Computed values

[r2SCAN+rVV10] supported Ir_5 cluster on 1L PtSe2 (1T polytype) (remark: this method missed its lab check; reactions weren't searched for, so a lower one may exist): energy difference E(surface bonds broken) − E(lowest intact form) = -1.97 eV
[HSE06 on r2SCAN+rVV10 geometries] perovskite (SrTiO3)_8 containing 1 substitutional Hf at Ti positions, stress-free, space group R3 (remark: not checked against measurements): theoretical band gap = 3.74 eV
[r2SCAN ΔSCF on HSE06 geometries] Al2O3/In0.5Ga0.5As(001) stack (As-terminated substrate), mean line of the regular In atoms inside the In0.5Ga0.5As in a stack (remark: one small model of the interface; the alloy is an ordered stand-in): In 3d binding energy relative to gas-phase InCl3 (solid referenced to the In0.5Ga0.5As valence band maximum, gas to the vacuum level) = -9.26 eV
[DFT (LDA)] polar Pca2₁ phase of ZrO2 with 6.25 cat.% Sr and compensating vacancies on 3.12% of O sites, (111) layer strained biaxially by -2%, random alloy modelled by a single Zr30Sr2O62 SQS, no domain walls, long axis as 1 and polarization direction as 3, fluorite taken as the nonpolar reference (remark: not checked against measurements; the polar phase is strongly distorted): elastic constant C11 = 374 GPa, elastic constant C22 = 387 GPa, elastic constant C33 = 377 GPa, elastic constant C23 = 141 GPa, elastic constant C13 = 133 GPa, elastic constant C12 = 157 GPa
[PBEsol + Boltzmann transport with a constant relaxation time] SrIr2B2 (#70), r2SCAN-relaxed structure, a < b < c (remark: the same calculation in r2SCAN missed its lab check on Hall coefficients for a constant mean free path; the mean Hall coefficient's sign depends on the scattering that is assumed; so anisotropic that a polycrystal's value can lie far from the mean): ordinary Hall effect (OHE) coefficient in a weak a-axis magnetic field at 295 K (negative for electrons) = 13.8 ×10⁻¹⁰ m³/C, low-field ordinary Hall constant at 295 K for a field applied along the b direction (positive if hole-like) = -1.43 ×10⁻¹⁰ m³/C, 295 K low-field ordinary Hall coefficient (B along c, electrons negative, holes positive) = -13.6 ×10⁻¹⁰ m³/C, directional mean of the ordinary Hall coefficient for ωcτ ≪ 1 at 295 K (RH < 0 for electrons) = -0.419 ×10⁻¹⁰ m³/C
[r2SCAN+rVV10] 4-atom W cluster on bare WC(0001), ending in W, lowest in energy among the heaped or upright isomers (remark: the program warned about an electronic state): shortest W-W bond length in the cluster = 2.40 Å, shortest distance to a surface W atom = 2.60 Å, sum of the Bader charges of the cluster atoms = -0.15 e, sum of the Hirshfeld spin moments of the cluster atoms = 1.4 μ_B, E_adh (vs. isolated cluster at its as-adsorbed geometry, positive if bound) = 14.66 eV
[r2SCAN+rVV10] isolated slab with 8 metal-atom layers built from bulk ferroelectric Pca21 ZrO2 in the (101) orientation, polar along c, each face carrying 4 H2O per 37 Å² surface cell (remark: not checked against measurements; it may have no barrier to the lower form; only metastable): average M–O_3c bond length on the positive polar face = 2.09 Å, average Bader charge of 3-fold coordinated O on the positive polar surface = -1.33 e, mean M–(μ_1-OH) distance on the P+ side = 2.10 Å, mean net charge from Bader analysis of OH with 1 cation neighbour on the polarisation's positive face = -0.70 e, average M–OH distance for OH bridging 2 metal centers on the P+ side = 2.16 Å, mean Bader charge of μ_2-OH on the face at the positive end of the polarization = -0.69 e
[r2SCAN+rVV10+SOC] single Si atom adsorbed on a suspended h-BN monolayer (remark: such values missed their lab check): charge-state transition level (+2/+1) referenced to the VBM = -1.63 eV, CTL (+2/+1) w.r.t. vacuum = -7.67 eV, charge-state transition level (+1/0) referenced to the VBM = 0.73 eV, CTL (+1/0) w.r.t. vacuum = -5.31 eV, charge-state transition level (0/-1) referenced to the VBM = 4.22 eV, CTL (0/-1) w.r.t. vacuum = -1.82 eV
[ωB97M(2)//PBE0-D3(BJ)] gas-phase reaction CF2CCHCCF → CF2CCCCF + H: reaction enthalpy at 298 K = 347.4 kJ/mol
[RPBE//rev-vdW-DF2] H-elimination step cyclo[CCHCHCHCH]* → cyclo[CCCHCHCH]* + H* on a NiSi(111) slab with Ni/Si termination (remark: not checked against measurements): reaction energy with each species adsorbed separately = -0.54 eV
[B2GP-PLYP-D3(BJ)//ωB97X-D3(BJ)] the gas-phase dissociative electron attachment e⁻ + SiMe3(CH2tBu) → SiMe2(CH2tBu) + CH3⁻ (remark: not checked against measurements): thermodynamic threshold energy at 0 K = 3.83 eV
[LAK on r2SCAN geometries] amorphous In-Ga-Zn oxide (In:Ga:Zn = 4:2:3), O atom (bonded to 1 In, 1 Ga and 2 Zn at 1.86 to 2.24 Å), defect-free, quenched sample 2 (remark: such values missed their lab check; a learned potential made the glass): NQCC C_Q for ¹⁷O = 3.38 MHz